Computed values

Co1 Ni5 Si6 (space group Pmm2), neutral nickel antisite on the cobalt site (NiCo), 48-atom cell, from the pure elements by r2SCAN+rVV10 (remark: doubtful: it includes the strain energy of another functional's geometry) => formation energy -0.24 eV
K2 Sb2 Se1 Te3 (space group P1), neutral selenium antisite on the antimony site (SeSb) (site 1 of 2), 32-atom cell, from the pure elements by HSE06 (remark: doubtful: it includes the strain energy of another functional's geometry) => formation energy 1.40 eV
In5Bi2Te (space group Fmm2), neutral In vacancy (next to 4 In and 1 Te), 32-atom cell, from the pure elements by r2SCAN+SOC (remark: doubtful: it includes the strain energy of another functional's geometry) => formation energy 0.31 eV
Ti2TaMo6 (space group C2/m), neutral Ti vacancy, 27-atom cell, from the pure elements by r2SCAN+rVV10 => formation energy 3.37 eV
Al1 Ga1 In2 P4 (space group Pm), neutral phosphorus vacancy (VP) (site 3 of 8), 32-atom cell, from the pure elements by HSE06 (remark: doubtful: it includes the strain energy of another functional's geometry) => formation energy 4.05 eV
Cu1 F3 Tl1 (space group I4/mcm), neutral fluorine vacancy (VF) (2-fold site), 30-atom cell, from the pure elements by HSE06 (remark: doubtful: it includes the strain energy of another functional's geometry) => formation energy 2.46 eV
BaAlP2O8 (space group P-3m1), neutral H interstitial, 36-atom cell, from the pure elements by HSE06 (remark: doubtful: it includes the strain energy of another functional's geometry) => formation energy -2.38 eV
YNi11Si (space group C2/m), neutral Si-on-Ni antisite (next to 12 Ni, 1 Si and 1 Y), 26-atom cell, from the pure elements by r2SCAN (remark: doubtful) => formation energy -1.25 eV
Au1 Cu2 Hf3 Zn3 (space group P31m), neutral copper vacancy (VCu), 27-atom cell, from the pure elements by PBEsol => formation energy 1.88 eV
Hg1 Pb2 Sn3 Te6 (space group P1̄), neutral tin vacancy (VSn) (site 1 of 2), 36-atom cell, from the pure elements by r2SCAN+rVV10 (remark: doubtful: it includes the strain energy of another functional's geometry) => formation energy 0.82 eV
Mn3 Ru3 V2 (space group R3m), neutral manganese vacancy (Vac(Mn)) (next to 3 Mn, 5 Ru and 6 V), 32-atom cell, from the pure elements by r2SCAN (remark: doubtful) => formation energy 1.45 eV
B4 Hf1 Ta1 (space group P6/mmm), neutral tantalum vacancy (VTa), 54-atom cell, from the pure elements by PET-OMat-S (machine-learned potential) => formation energy 2.29 eV
C2 Cr2 Mo1 Nb1 (space group P4mm), neutral chromium vacancy (VCr) (site 2 of 2), 24-atom cell, from the pure elements by PBEsol => formation energy 2.43 eV
As1 Ca1 N1 (space group P2₁/m), neutral nitrogen vacancy (VN), 48-atom cell, from the pure elements by LDA (remark: doubtful: it includes the strain energy of another functional's geometry) => formation energy 1.41 eV
Ge4S2SeTe (space group R3m), neutral S-on-Se antisite, 32-atom cell, from the pure elements by r2SCAN => formation energy -0.01 eV
Ag1 Au2 Mg2 Sc2 Zn1 (space group P4̄m2), neutral gold vacancy (VAu) (site 2 of 2), 32-atom cell, from the pure elements by PET-MAD-S 1.6 (machine-learned potential) => formation energy 2.09 eV
B1 Ni2 Rh1 Sc1 (space group P4/mmm), neutral boron vacancy (VB), 30-atom cell, from the pure elements by r2SCAN+rVV10 (remark: doubtful: it includes the strain energy of another functional's geometry) => formation energy -0.62 eV
Ca1 Cu1 La1 Te3 (space group Cmcm), neutral copper self-interstitial (Cuᵢ), 36-atom cell, from the pure elements by AM05 (remark: doubtful: it includes the strain energy of another functional's geometry) => formation energy 1.26 eV
MgHf4S8 (space group C2/m), neutral S vacancy (site 1 of 3), 26-atom cell, from the pure elements by r2SCAN+SOC => formation energy 4.45 eV
La1 N2 O1 Ta1 (space group Pmc2₁), neutral tantalum vacancy (VTa), 40-atom cell, from the pure elements by r2SCAN => formation energy 13.46 eV
Hg1 S1 Te4 Zn4 (space group Cm), neutral zinc vacancy (VZn) (next to 4 Te), 30-atom cell, from the pure elements by r2SCAN (remark: doubtful) => formation energy 2.58 eV
Al3 B2 In1 P6 (space group P1), neutral aluminum vacancy (VAl) (site 2 of 3), 24-atom cell, from the pure elements by PET-OMat-S (machine-learned potential) (remark: doubtful: the cell, or its vacuum, may be too small for this result) => formation energy 2.57 eV
Al8 La1 Sc3 (space group Cm), neutral aluminum vacancy (VAl) (site 4 of 4), 36-atom cell, from the pure elements by HSE06 (remark: doubtful: it includes the strain energy of another functional's geometry) => formation energy 2.02 eV
Cd3 S1 Se4 Zn2 (space group Cm), neutral selenium vacancy (VSe) (next to 3 Cd and 1 Zn), 30-atom cell, from the pure elements by PET-OMat-S (machine-learned potential) => formation energy 2.40 eV